Simulation summary

## Mn2PtIn3 in P4/mmm, on the lattice of Mn2NiIn3
r²SCAN results
DOS within ~0.2 eV of EF: 0.463 states/eV per atom
spin polarization around the Fermi energy: -37.69 %
highest spin magnetic moment among all atomic sites: 3.612 μ_B

## Mg5Hg3S7Se in P3m1, trigonal
r²SCAN results
electron effective mass: 0.20 mₑ

## CuCoNb2 in I4/mmm, tetragonal, -1.5% uniaxial strain along [110]
r²SCAN results
lattice parameter along the a axis: 3.794 Å
c-axis lattice parameter: 15.90 Å
crystal density: 8.947 g cm⁻³
mean nearest-neighbor separation: 2.561 Å
shortest bond length from Nb to its first coordination sphere: 2.497 Å
maximum distance from Nb to its first-shell neighbors: 3.022 Å

## cobalt monogermanide in P63/mmc, hexagonal, started as P63/mmc
HSE12s results
DOS within ~0.2 eV of EF: 0.290 states/eV per atom
⟨vF⟩: 8.027 10⁵ m/s

## Tl3Pt2 in P-3m1, trigonal
PET-OMat-S (machine-learned potential) results
shear modulus (VRH average): 18.06 GPa
modulus of elasticity (Hill average): 50.30 GPa
elastic modulus C11: 92.59 GPa
elastic modulus C12: 68.26 GPa
elastic modulus C13: 64.91 GPa
elastic modulus C33: 126.0 GPa

## BiGaSe2Te in P3m1, trigonal, +0.8% biaxial strain in the (0001) plane
r²SCAN+D3(BJ) results
lattice parameter along the a axis: 3.996 Å
c-axis lattice parameter: 9.807 Å
crystal density: 6.910 g cm⁻³
mean nearest-neighbor separation: 2.789 Å
shortest bond length from Ga to its first coordination sphere: 2.589 Å
maximum distance from Ga to its first-shell neighbors: 2.817 Å

## InGeO3 in P-31m, trigonal
GGA-PBEsol results
electron effective mass: 0.23 mₑ

## AsSe2 in C2/m, monoclinic, at 8 GPa
HSE06+D3(BJ) results
calculated E_gap: 0.0 eV

## Al3CuNi2 in P3m1, trigonal, on the lattice of Ni2AgAl3
MACE-MPA-0 (machine-learned potential) results
incompressibility: 74 GPa

## Ti2Sr2Sb2OF2 in I4/mmm, tetragonal, +2% biaxial strain in the (001) plane
BLYP results
DOS within ~0.2 eV of EF: 0.453 states/eV per atom

## AgTa in Cmme, orthorhombic
r²SCAN+rVV10 results
DOS within ~0.2 eV of EF: 0.684 states/eV per atom
⟨vF⟩: 4.677 10⁵ m/s

## TiCsI3 in P63/mmc, hexagonal, +2% biaxial strain in the (10-10) plane
MACE-MPA-0 (machine-learned potential) results
V/N: 42 A^3/atom

## Al4Ga2P5As in P3m1, trigonal, -3% biaxial strain in the (0001) plane
r²SCAN results
V/N: 20 A^3/atom

## scheelite-type CaMoO4 in I41/a, +2.25% shear strain between [110] and [001]
HSE results
electron effective mass: 2.36 mₑ

## Zr2Co2Ni in Immm, -1.6% biaxial strain in the (001) plane
r²SCAN results
calculated E_gap: 0.0 eV

## sodium antimonate in Cmcm, orthorhombic, -1% uniaxial strain along [010]
r²SCAN results
maximum distance from Sb to its first-shell neighbors: 1.983 Å
⟨ε⊥⟩: 0.205 %